Simulation summary

dhcp Ag, (0001) slab, 7.0 Å film by revPBE -> work function 4.36 eV [lab value: Ag (Fm-3m): work function = 4.3 eV (approximate)]
Ag1 Al1 in P2/m, (100) slab, 3.7 Å film by EAM (force field) -> surface energy 1.22 J/m2
H1 Na1 S1 in P21/m by PET-OMAD-S+D3(BJ) (machine-learned potential) -> formation energy -0.80 eV/atom [lab value: H1 Na1 S1 (R-3m): formation enthalpy = -56.5 kcal/mol (298 K)]
Sc4InN5 in C2/m, (110) surface, 12.1 Å film by HSEsol -> ionization potential 4.46 eV
N3 Ta2 W1, (10-10) film, about 9 Å thick (on the ordered crystal's own axes), with P for the outermost N by GGA-PBEsol -> mean distance to the nearest neighbour 2.126 Å, height between the outermost atoms 9.392 Å, distance from a replaced site to the nearest atom of the rest of the film 2.472 Å
Hf1 O3 Zn1 in R32 by HSE06@PBE -> computed widest gap near the Fermi level 5.273 eV, computed gap between filled and empty levels 5.273 eV
In4Ga3As7 in P1, neutral As vacancy (next to 2 Ga and 2 In), 28-atom cell by GGA-PBEsol -> mean outward shift of the defect site's first shell of neighbours -0.230 Å, largest shift of a host atom 0.871 Å
Be2YTaSi2 in P-3m1, neutral Be interstitial, 24-atom cell, from the pure elements by GGA-PBE (remark: doubtful: it includes the strain energy of another functional's geometry) -> formation energy 2.53 eV